Simulation summary

## C4H10I3NOPb in No. 19
r2SCAN+SOC results
r2SCAN gap with the coupling: 2.67 eV

## Br3CsIn2 in No. 26
r2SCAN+SOC results
r2SCAN gap with the coupling: 1.62 eV